Computed values

With r2SCAN+D3(BJ), we obtain for VNbO5 (space group P4/nmm, tetragonal) a hole mass (harmonic mean over directions) of 2.410 m_e.